We ran DFT-r2SCAN on Hf$_{3}$B$_{3}$C (Cmcm) and found that its Re ε$_{r}$ at 633 nm wavelength is 8.1 and its ε$_{2}$ at 633 nm is 17.